Q: What does r²SCAN give for Ti4AlC2O [Amm2]?
A: The cell volume per atom is 12 Å3/atom.

Q: What does r²SCAN give for RbKZrCl6 [I-4]?
A: The E_form is -2.3 eV/atom.

Task: estimate the r²SCAN result for Se-site S (S(Se)) (3-fold site) in Sb5Se8 [F-43m] (1-in-32 replacement) (remark: doubtful: the cells may differ in a second way, such as a distortion that only some of them made, so their differences needn't come from the stated change).
Answer: a 11.83 Å and change in average atomic volume 0.089 %

Q: What does HSE06 give for Hf substituting for W in WRuB4 [P-6m2] (1 in 4) (remark: doubtful: it includes the strain energy of another functional's geometry)?
A: The ΔE_sub is 1.3 eV.

Task: estimate the r²SCAN result for Hf3ZrC2Te2 [P3m1].
Answer: a 3.528 Å and c 13.12 Å

Q: What does HSE06 give for Ca3TeC3 [P-6m2]?
A: The median photon energy of the optical transitions is 5.758 eV.

Task: estimate the HISS result for the (010) surface of HfSnO4 [P2/c] (film thickness 11.5 Å).
Answer: computed bandgap energy 5.5 eV

Task: estimate the r²SCAN result for Mg3BePo4 [P-43m].
Answer: bulk modulus 36 GPa

Q: What does HSE06 give for Sn2Ge2SeTe3 [P-1]?
A: The cell volume per atom is 28 Å3/atom.

Q: What does HSE06 give for As substituting for Ni in δ-Al3Ni2 [P-3m1] (1 in 18)?
A: The ΔE_sub is 2.1 eV.

Task: estimate the HSE06 result for Sb-site Sn (Sn(Sb)) in Y6FeSb2 [P-62m] (x_Sn = 25%).
Answer: density of states within about 0.4 eV of the Fermi energy 0.546 states/eV per atom, spin polarisation of the electronic states near the Fermi level 18.87 %, net μ_spin per cell 0.496 μ_B and highest spin magnetic moment among all atomic sites 2.889 μ_B

Q: What does SOGGA11 give for fluorite-type PtAl2 [Fm-3m]?
A: The density of states within about 0.4 eV of the Fermi energy is 0.395 states/eV per atom.

Q: What does HSE12s give for Sr2IrCdIn [Cm]?
A: The density of states within about 0.4 eV of the Fermi energy is 0.536 states/eV per atom and the excess enthalpy over a mechanical mixture of C2/m Sr2IrCd2 and C2/m Sr2IrIn2 is 5.859 meV/atom.

Q: What does r²SCANh give for a neutral Si-site vacancy (V(Si)) (site 1 of 4) in PbSi2C3 [P3m1] (36-site supercell) (remark: doubtful)?
A: The computed maximum bandgap in the neighbourhood of the Fermi energy is 0.368 eV and the computed HOMO-LUMO gap is 0.368 eV.

Task: estimate the CAM-B3LYP result for Li3TaNb2Co3Al3 [Cc].
Answer: computed bandgap energy 2.9 eV

Task: estimate the r²SCAN+D4 result for C-site S (S(C)) (site 6 of 7) in 21R-silicon carbide [R3m] (x_S = 4.76%) (remark: doubtful: the cell isn't fully relaxed).
Answer: net μ_spin per cell 0.250 μ_B and highest spin magnetic moment among all atomic sites 0.021 μ_B

Q: What does GGA-PBEsol give for Ni substituting for Cr in HfCrN [P4/nmm] (1 in 8) (remark: doubtful)?
A: The ΔE_sub is 0.4 eV.

Q: What does GGA-PBEsol give for HgAsP [R3m]?
A: The cell volume per atom is 24 Å3/atom.

Task: estimate the HSEsol result for the (100) surface of scandium(III) telluride [Fddd] (film thickness 6.1 Å).
Answer: CBM depth below vacuum 4.2 eV

Task: estimate the GGA-PBEsol result for the (10-11) surface of CaZn2P2 [P-3m1] (film thickness 12.3 Å).
Answer: CBM depth below vacuum 3.9 eV

Q: What does HSE06 give for CuFeCoGe2 [Pmma]?
A: The cell volume per atom is 12 Å3/atom.

Q: What does r²SCAN give for In-site Si (Si(In)) in KInO2 [R-3m] (1-in-7 replacement)?
A: The a is 3.268 Å, the c is 18.37 Å, the average distance from the impurity site to the 6 nearest atoms is 1.877 Å and the change in average atomic volume is -2.252 %.

Q: What does LDA give for Zn3Ga5 [R-3m] (remark: doubtful)?
A: The density of states within about 0.4 eV of the Fermi energy is 0.320 states/eV per atom.

Task: estimate the r²SCAN result for the (010) surface of Y2IrGe [P21/m] (film thickness 8.2 Å).
Answer: density of states within about 0.2 eV of the Fermi energy 0.714 states/eV per atom